Computed values

HfTi2Ta2N5 (space group R-3m) / LDA (remark: doubtful) / near-Fermi-level density of states (DOS, window half-width ≈ 0.2 eV) 0.375 states/eV per atom
Pd2CuSn (space group Fm-3m) / AM05 / near-Fermi-level density of states (DOS, window half-width ≈ 0.2 eV) 0.398 states/eV per atom / ⟨vF⟩ 8.864 10⁵ m/s
Pt4NiAl2Ru3 (space group Amm2), on the lattice of Pt4NiAl2Co3 / HISS / near-Fermi-level density of states (DOS, window half-width ≈ 0.2 eV) 0.558 states/eV per atom
Fe3CoSi4 (iron cobalt silicide) (space group R3, No. 146), biaxially strained by +3.6% in the (0001) plane, cell otherwise fixed / HSE06 / near-Fermi-level density of states (DOS, window half-width ≈ 0.2 eV) 0.213 states/eV per atom / spin polarization ratio near the Fermi energy 22.86 % / maximum local spin moment 1.966 Bohr magnetons
Hf2Ti2Al3 intermetallic (space group P6/mmm, No. 191) / AM05 / near-Fermi-level density of states (DOS, window half-width ≈ 0.2 eV) 0.506 states/eV per atom
Sc2MnCuSi4 (space group Amm2) / r2SCAN / near-Fermi-level density of states (DOS, window half-width ≈ 0.2 eV) 0.455 states/eV per atom
TiSb3P (space group Pm, No. 6) / LDA / near-Fermi-level density of states (DOS, window half-width ≈ 0.2 eV) 0.651 states/eV per atom
Cu2Sb-type manganese aluminum germanide (space group P4/nmm, No. 129), uniaxial strain ε = -0.5% along [100] / rev-vdW-DF2+SOC / near-Fermi-level density of states (DOS, window half-width ≈ 0.2 eV) 0.561 states/eV per atom / maximum local spin moment 1.749 Bohr magnetons / maximum absolute m_orb over all atomic sites 0.021 Bohr magnetons [expt.: unstrained MnAlGe (Cu2Sb type, P4/nmm): ordered moment = 1.7 μB (for Mn, M(I) site)]
C11b Cr2Al (space group I4/mmm), -1% uniaxial strain along [100] / PBEsol / near-Fermi-level density of states (DOS, window half-width ≈ 0.2 eV) 0.856 states/eV per atom / ⟨vF⟩ 2.736 10⁵ m/s / strain energy 1.139 meV/atom / tension-positive uniaxial stress -3.047 GPa
Ti4CrN4 (titanium chromium nitride) (space group I4/m, No. 87) / PBEsol / near-Fermi-level density of states (DOS, window half-width ≈ 0.2 eV) 0.339 states/eV per atom / spin polarization ratio near the Fermi energy -20.26 % / maximum local spin moment 0.401 Bohr magnetons
Ba2RuFeO6 (barium ruthenium iron oxide) (space group Fm-3m, No. 225), uniaxial strain ε = -1.5% along [111] / PBEsol / near-Fermi-level density of states (DOS, window half-width ≈ 0.2 eV) 0.696 states/eV per atom / spin polarization ratio near the Fermi energy 58.86 % / maximum local spin moment 3.564 Bohr magnetons / strain energy -1.990 meV/atom / tension-positive uniaxial stress -3.642 GPa
HfAgZn6 (space group P4/mmm) / BEEF-vdW / near-Fermi-level density of states (DOS, window half-width ≈ 0.2 eV) 0.341 states/eV per atom
TaRu2Al5 (space group I4/mmm), at 6 GPa / optB86b-vdW / near-Fermi-level density of states (DOS, window half-width ≈ 0.2 eV) 0.640 states/eV per atom
Sc5PAs4 (space group Immm, No. 71) / r2SCAN / near-Fermi-level density of states (DOS, window half-width ≈ 0.2 eV) 0.105 states/eV per atom
ScSiSe3 (space group Cmc21) / r²SCAN+rVV10 / near-Fermi-level density of states (DOS, window half-width ≈ 0.2 eV) 0.184 states/eV per atom
Ir4Zn3Si (iridium zinc silicide) (space group I4/mmm, No. 139) / vdW-DF-cx / near-Fermi-level density of states (DOS, window half-width ≈ 0.2 eV) 0.240 states/eV per atom